At the r2SCAN level, Ag4In in Pnma shows a compression modulus of 92 GPa. According to r2SCAN+rVV10, PdSiS3 in C2/m has a net magnetic moment μ of 0.00 Bohr magnetons per atom. At the r2SCAN+rVV10 level, Ag2HgSiTeSe3 in P1 (elements: metals) shows a lowest antisite pair formation energy of 0.18 eV. At the r2SCAN level, the (100) surface of Mg2CdWO6 in P21 shows a specific surface energy of 1.20 J/m^2. At the HSE06 level, TiGeTe4 in Cmc2_1 shows a computed E_gap of 0.65 eV. At the HSE06, as a correction to r2SCAN level, the (11-1) surface of Ag3VO4 in C2/c (remark: about 0.6 eV less on a face of like energy) shows an electron affinity (EA) from the HSE06 hybrid functional of 4.23 eV and a HSE06 ionization potential of 6.59 eV. At the the study of doping limits (r2SCAN, against HSE06's band edges) level, SrSmGa3O7 in Cmm2 shows an n-type doping limit below the conduction band minimum of 1.33 eV. According to r2SCAN, a (31-3)-oriented surface of CuHg2InSe4 in Cm has a specific surface energy of 0.26 J/m^2. At the r2SCAN with the RPA's correction level, the neutral point defect V(O) in La4Ti3O12 in R-3 shows an O vacancy formation energy with RPA correction of 6.26 eV. According to PBEsol, a (10-11)-oriented surface of Ti3AlC2 in P6_3/mmc has a specific surface energy of 2.43 J/m^2. At the r2SCAN level, ZnBeTe2 in I-42d shows a volume per atom of 25.5 Å³/atom. According to r2SCAN+rVV10, RbNi2In9 in P6/mmm has a compression modulus of 54 GPa. According to r2SCAN, MgPdAl in Amm2 has a density of 5.17 g/cm3, an energy relative to competing phases of 127 meV/atom, a cohesive energy (E_coh) of 3.67 eV per atom and a N(EF) of 0.37 per eV per atom. At the r2SCAN+rVV10 level, YMoC2 in Pnma shows a density of 6.71 g/cm3, an energy relative to competing phases of 23 meV/atom, a cohesive energy (E_coh) of 6.83 eV per atom and a N(EF) of 0.33 per eV per atom. According to r2SCAN, a (116)-oriented surface of Pt7SnSi2 in I4/mmm (remark: on (116), next to Pt) has a r2SCAN H2S* dissociation barrier of 0.01 eV, a TS energy for H2S bond scission calculated with the r2SCAN meta-GGA of -0.979 eV and a r2SCAN final-state (FS) energy of H2S split into neighbouring adsorbates of -1.65 eV. According to r2SCAN, a (101)-oriented surface of PtIn in C2/m has an E_vac − EF of 4.60 eV.